Simulation summary

Calculations on BaCa2N2 in P-3m1, no. 164 with r2SCAN meta-GGA yield a mean atomic volume of 20 Å3/atom. With DFT (PBE), we obtain for Eu3Cu2P2N in R-3m, no. 166 a largest site-resolved magnetic moment of 6.67 μB, a μ_0M_s of 1.56 T, a Fermi-level spin polarization magnitude of 92 % and a lowest energy among non-FM spin configurations, referenced to FM of 21 meV per magnetic atom. With r2SCAN meta-GGA, we obtain for Cs3YF6 in Fm-3m, no. 225 a net magnetization of 0.0 μ_B/atom. Calculations on K2BiNbO6 in Amm2 with r2SCAN meta-GGA yield a heat of formation of -2.0 eV per atom. Calculations on TlNiCl3 in R-3m with r2SCAN+U+rVV10 yield a ρ_calc of 5.34 g/cc and an energy above the convex hull of competing phases of 7 meV per atom. With r2SCAN+rVV10, we obtain for Mo5O14Cl2 in Pc a bulk modulus of 25 GPa. Calculations on VCl2F2 in P2/c, no. 13 with r2SCAN+rVV10 yield a largest site-resolved magnetic moment of 0.84 μB, a μ_0M_s of 0.12 T and a lowest energy among non-FM spin configurations, referenced to FM of 1 meV per magnetic atom. With DFT (PBE), we obtain for scheelite-type LiBiF4 a net magnetization of 0.0 μ_B/atom. In experiments on PdBi (sobolevskite, P63/mmc), the density is 11.88 g/cm³ (X-ray density). With r2SCAN meta-GGA, we obtain for PdBi in P213, no. 198 a ρ_calc of 12.12 g/cc, an energy above the convex hull of competing phases of 167 meV per atom, a cohesive energy E_c of 3.32 eV per atom and a total DOS at the Fermi energy of 0.25 per eV per atom. With r2SCAN meta-GGA, we obtain for EuMgPd in Pnma, no. 62 an energy released on O2 uptake of 11.39 eV per molecule and an O2 uptake by weight in the first reaction step of 5.7 %. Calculations on Sc2TiFeIr4B2 in P4/mbm with r2SCAN meta-GGA yield a calculated bandgap of 0.0 eV. Calculations on BeAl2SeS3 in Imm2, no. 44 with DFT (PBE) yield a ρ_calc of 3.24 g/cc and a cohesive energy E_c of 4.17 eV per atom.